Computed values

When AgHf4S8 [F-43m] is calculated with r2SCAN meta-GGA (remark: metallic, and in good metals electrons carry most of the heat), the Pugh's ratio B/G is 2.49, the longitudinal wave velocity is 4.04 km s⁻¹, the transverse elastic wave velocity vt is 2.07 km s⁻¹, the vm is 2.32 km s⁻¹, the Debye characteristic temperature is 244 K and the lower limit of lattice thermal conductivity is 0.57 W m-1 K-1. When cubic PdCa₆Sr₂ [Fm3̄m, No. 225] is calculated with r2SCAN meta-GGA (remark: metallic, and in good metals electrons carry most of the heat), the Pugh's ratio B/G is 1.89, the longitudinal wave velocity is 3.63 km s⁻¹, the transverse elastic wave velocity vt is 2.02 km s⁻¹, the vm is 2.25 km s⁻¹, the Debye characteristic temperature is 193 K and the lower limit of lattice thermal conductivity is 0.35 W m-1 K-1. We ran r2SCAN meta-GGA on hexagonal InMgY [P6₃/mmc, No. 194] (remark: metallic, and in good metals electrons carry most of the heat) and found that its Pugh's ratio B/G is 1.30, its longitudinal wave velocity is 4.81 km s⁻¹, its transverse elastic wave velocity vt is 2.96 km s⁻¹, its vm is 3.27 km s⁻¹, its Debye characteristic temperature is 332 K and its lower limit of lattice thermal conductivity is 0.70 W m-1 K-1. When tetragonal CrAl₆Ca₄O₁₆ [I4̄, No. 82] is calculated with r2SCAN meta-GGA, the Pugh's ratio B/G is 2.41, the longitudinal wave velocity is 6.83 km s⁻¹, the transverse elastic wave velocity vt is 3.53 km s⁻¹, the vm is 3.95 km s⁻¹, the Debye characteristic temperature is 479 K and the lower limit of lattice thermal conductivity is 1.3 W m-1 K-1. We ran r2SCAN meta-GGA on orthorhombic ZnCd₂MgO₄ [Imma, No. 74] and found that its Pugh's ratio B/G is 2.48, its longitudinal wave velocity is 5.96 km s⁻¹, its transverse elastic wave velocity vt is 3.05 km s⁻¹, its vm is 3.42 km s⁻¹, its Debye characteristic temperature is 454 K and its lower limit of lattice thermal conductivity is 1.3 W m-1 K-1. We ran r2SCAN+rVV10 on orthorhombic SmBr₃ (samarium(III) bromide) [Cmcm, No. 63] and found that its Pugh's ratio B/G is 1.75, its longitudinal wave velocity is 2.90 km s⁻¹, its transverse elastic wave velocity vt is 1.65 km s⁻¹, its vm is 1.84 km s⁻¹, its Debye characteristic temperature is 178 K and its lower limit of lattice thermal conductivity is 0.36 W m-1 K-1. When Cs2TlMoF6 [Fm-3m] is calculated with r2SCAN+U, the Pugh's ratio B/G is 2.90, the longitudinal wave velocity is 3.23 km s⁻¹, the transverse elastic wave velocity vt is 1.57 km s⁻¹, the vm is 1.77 km s⁻¹, the Debye characteristic temperature is 191 K and the lower limit of lattice thermal conductivity is 0.47 W m-1 K-1. When tetragonal Ga₄Ir₃RhCa₂ [P4̄m2, No. 115] is calculated with r2SCAN meta-GGA (remark: metallic, and in good metals electrons carry most of the heat), the Pugh's ratio B/G is 3.80, the longitudinal wave velocity is 4.28 km s⁻¹, the transverse elastic wave velocity vt is 1.89 km s⁻¹, the vm is 2.13 km s⁻¹, the Debye characteristic temperature is 242 K and the lower limit of lattice thermal conductivity is 0.65 W m-1 K-1. We ran r2SCAN+rVV10 on orthorhombic C₁₈H₁₂ClCu₂N₄O₂ [Ama2, No. 40] and found that its Pugh's ratio B/G is 2.89, its longitudinal wave velocity is 3.94 km s⁻¹, its transverse elastic wave velocity vt is 1.92 km s⁻¹, its vm is 2.15 km s⁻¹, its Debye characteristic temperature is 297 K and its lower limit of lattice thermal conductivity is 0.93 W m-1 K-1. We ran r2SCAN meta-GGA on Na2Ca2Ta3O10 [I4/mmm] (remark: metallic, and in good metals electrons carry most of the heat) and found that its Pugh's ratio B/G is 2.27, its longitudinal wave velocity is 5.82 km s⁻¹, its transverse elastic wave velocity vt is 3.07 km s⁻¹, its vm is 3.43 km s⁻¹, its Debye characteristic temperature is 434 K and its lower limit of lattice thermal conductivity is 1.2 W m-1 K-1. We ran r2SCAN+rVV10 on hexagonal GaNa₃K₆Sb₄ [P6₃/mmc, No. 194] and found that its Pugh's ratio B/G is 1.60, its longitudinal wave velocity is 3.43 km s⁻¹, its transverse elastic wave velocity vt is 2.00 km s⁻¹, its vm is 2.22 km s⁻¹, its Debye characteristic temperature is 206 K and its lower limit of lattice thermal conductivity is 0.40 W m-1 K-1. We ran r2SCAN+rVV10 on Rb6AlSb3 [P21/m] and found that its Pugh's ratio B/G is 1.88, its longitudinal wave velocity is 2.67 km s⁻¹, its transverse elastic wave velocity vt is 1.49 km s⁻¹, its vm is 1.66 km s⁻¹, its Debye characteristic temperature is 145 K and its lower limit of lattice thermal conductivity is 0.27 W m-1 K-1. When monoclinic C₁₄H₁₁NO [P2₁, No. 4] is calculated with r2SCAN+rVV10, the Pugh's ratio B/G is 3.50, the longitudinal wave velocity is 3.56 km s⁻¹, the transverse elastic wave velocity vt is 1.62 km s⁻¹, the vm is 1.83 km s⁻¹, the Debye characteristic temperature is 255 K and the lower limit of lattice thermal conductivity is 0.83 W m-1 K-1. We ran r2SCAN meta-GGA on hexagonal MnZr₆As₂ [P6̄2m, No. 189] (remark: metallic, and in good metals electrons carry most of the heat) and found that its Pugh's ratio B/G is 1.87, its longitudinal wave velocity is 5.32 km s⁻¹, its transverse elastic wave velocity vt is 2.98 km s⁻¹, its vm is 3.31 km s⁻¹, its Debye characteristic temperature is 364 K and its lower limit of lattice thermal conductivity is 0.85 W m-1 K-1. We ran r2SCAN meta-GGA on orthorhombic AlTi₆Sb [Amm2, No. 38] (remark: metallic, and in good metals electrons carry most of the heat) and found that its Pugh's ratio B/G is 2.20, its longitudinal wave velocity is 6.06 km s⁻¹, its transverse elastic wave velocity vt is 3.22 km s⁻¹, its vm is 3.60 km s⁻¹, its Debye characteristic temperature is 415 K and its lower limit of lattice thermal conductivity is 1.0 W m-1 K-1. We ran r2SCAN meta-GGA on hexagonal InAuAg₆ [P6̄m2, No. 187] (remark: metallic, and in good metals electrons carry most of the heat) and found that its Pugh's ratio B/G is 3.46, its longitudinal wave velocity is 3.59 km s⁻¹, its transverse elastic wave velocity vt is 1.64 km s⁻¹, its vm is 1.85 km s⁻¹, its Debye characteristic temperature is 211 K and its lower limit of lattice thermal conductivity is 0.56 W m-1 K-1. We ran r2SCAN meta-GGA on Sc2NiAl4Ge2 [I4/mmm] (remark: metallic, and in good metals electrons carry most of the heat) and found that its Pugh's ratio B/G is 1.58, its longitudinal wave velocity is 6.61 km s⁻¹, its transverse elastic wave velocity vt is 3.87 km s⁻¹, its vm is 4.30 km s⁻¹, its Debye characteristic temperature is 499 K and its lower limit of lattice thermal conductivity is 1.2 W m-1 K-1. We ran r2SCAN meta-GGA on ScNb2Mn3 [P4/mmm] (remark: metallic, and in good metals electrons carry most of the heat) and found that its Pugh's ratio B/G is 2.04, its longitudinal wave velocity is 4.73 km s⁻¹, its transverse elastic wave velocity vt is 2.58 km s⁻¹, its vm is 2.87 km s⁻¹, its Debye characteristic temperature is 331 K and its lower limit of lattice thermal conductivity is 0.82 W m-1 K-1. We ran r2SCAN meta-GGA on rhombohedral Zn₁₇ZrSc [R3m, No. 160] (remark: metallic, and in good metals electrons carry most of the heat) and found that its Pugh's ratio B/G is 1.59, its longitudinal wave velocity is 5.11 km s⁻¹, its transverse elastic wave velocity vt is 2.99 km s⁻¹, its vm is 3.31 km s⁻¹, its Debye characteristic temperature is 402 K and its lower limit of lattice thermal conductivity is 1.0 W m-1 K-1. We ran r2SCAN meta-GGA on triclinic CuAg₂YF₈ [P1̄, No. 2] (remark: metallic, and in good metals electrons carry most of the heat) and found that its Pugh's ratio B/G is 3.25, its longitudinal wave velocity is 4.48 km s⁻¹, its transverse elastic wave velocity vt is 2.09 km s⁻¹, its vm is 2.36 km s⁻¹, its Debye characteristic temperature is 295 K and its lower limit of lattice thermal conductivity is 0.85 W m-1 K-1. We ran r2SCAN meta-GGA on monoclinic BiSr₃O₆ [P2₁/c, No. 14] and found that its Pugh's ratio B/G is 2.69, its longitudinal wave velocity is 4.88 km s⁻¹, its transverse elastic wave velocity vt is 2.43 km s⁻¹, its vm is 2.73 km s⁻¹, its Debye characteristic temperature is 322 K and its lower limit of lattice thermal conductivity is 0.85 W m-1 K-1. When monoclinic Ga₄Cu₂La₃ [Cm, No. 8] is calculated with r2SCAN meta-GGA (remark: metallic, and in good metals electrons carry most of the heat), the Pugh's ratio B/G is 1.60, the longitudinal wave velocity is 3.96 km s⁻¹, the transverse elastic wave velocity vt is 2.31 km s⁻¹, the vm is 2.57 km s⁻¹, the Debye characteristic temperature is 273 K and the lower limit of lattice thermal conductivity is 0.61 W m-1 K-1. We ran r2SCAN meta-GGA on tetragonal AuPd₉Sc₂ [P4/mmm, No. 123] (remark: metallic, and in good metals electrons carry most of the heat) and found that its Pugh's ratio B/G is 3.11, its longitudinal wave velocity is 4.61 km s⁻¹, its transverse elastic wave velocity vt is 2.19 km s⁻¹, its vm is 2.46 km s⁻¹, its Debye characteristic temperature is 293 K and its lower limit of lattice thermal conductivity is 0.80 W m-1 K-1. When triclinic Sc(OH)Br₂·5H₂O [P1̄, No. 2] is calculated with r2SCAN+rVV10, the Pugh's ratio B/G is 2.68, the longitudinal wave velocity is 3.85 km s⁻¹, the transverse elastic wave velocity vt is 1.92 km s⁻¹, the vm is 2.16 km s⁻¹, the Debye characteristic temperature is 287 K and the lower limit of lattice thermal conductivity is 0.85 W m-1 K-1.